PBEsol run on trigonal InGaAs2(11-20) surface (P3m1), 6.2 Å film finished: calculated band-gap energy = 0.80 eV [experiment: Ga0.5In0.5As (alloy): band gap 0.8 eV (polycrystal, 100 K, direct, n = 5e16 to 2.5e18 cm-3, photoconductivity)]
optB88-vdW run on ZrSi2-type HfGe2, neutral point defect V_Ge (6-fold site), 30-atom cell, Ge-rich (remark: doubtful: it includes the strain energy of another functional's geometry) finished: defect formation energy = 0.32 eV
HSE06@PBE run on PbSnTe2, (110)-oriented film, about 10 Å thick ({100} on the underlying cubic axes), with Ge for the outermost Sn finished: calculated direct band gap = 0.741 eV
PBEsol run on tetragonal MnFeCo3Ni3 (P4mm), point defect Ir_Co (next to 4 Co, 4 Mn and 4 Ni), 16.7% Ir finished: near-Fermi-level density of states (DOS, window half-width ≈ 0.4 eV) = 1.152 states/eV per atom, spin polarisation near the Fermi level = -2.77 %, cell spin magnetic moment = 20.12 μB, max. atomic spin moment m_s = 2.668 μB
PBE run on rhombohedral MnVN2(11-20) surface (R-3m), 5.8 Å film finished: near-Fermi-level density of states (DOS, window half-width ≈ 0.2 eV) = 0.658 states/eV per atom, spin polarisation near the Fermi level = -8.53 %
PBEsol run on L21 NbRu2Al finished: near-Fermi-level density of states (DOS, window half-width ≈ 0.4 eV) = 0.123 states/eV per atom
HSE06 run on GaN, two-dimensional crystal finished: calculated band-gap energy = 3.41 eV
PW91 run on L12 Pt3Zn (Pm-3m), (111) surface, 4.5 Å film (remark: doubtful: it includes the strain energy of another functional's geometry) finished: surface energy per unit area = 1.36 J/m2
r2SCAN run on trigonal PtNi2CuAl6(11-20) surface (P3m1), 6.1 Å film finished: calculated band-gap energy = 0.00 eV
LDA run on monoclinic Ba4ZnCd3O4Se4 (Pm) (remark: doubtful: it includes the strain energy of another functional's geometry) finished: ΔH_f = -1.65 eV per atom
PBE run on rhombohedral LaScH4(11-20) surface (R-3m), 3.7 Å film finished: near-Fermi-level density of states (DOS, window half-width ≈ 0.2 eV) = 0.425 states/eV per atom
PBE run on monoclinic CdSnO3 (C2/m), neutral point defect V_Sn, 30-atom cell, from the pure elements (remark: doubtful: it includes the strain energy of another functional's geometry) finished: defect formation energy = 9.76 eV